First-principles data

transition-state theory on r2SCAN+rVV10 gives an isolated Cu adatom at an Mg-alloyed B-type step edge on Cu(111) (Mg in alternate edge sites) (remark: this method missed its lab check on barriers; the adatom is metastable, as it's lower once it enters or rearranges the surface; the added element's arrangement is assumed; the prefactor is assumed, and may be tenfold off) a rate per path of descending the step by exchange (25 °C) of 2e+09 s⁻¹, a rate per path of descending the step by exchange (100 °C) of 8e+09 s⁻¹, a rate per path of descending the step by exchange (250 °C) of 3.9e+10 s⁻¹ and a rate per path of descending the step by exchange (400 °C) of 9.4e+10 s⁻¹.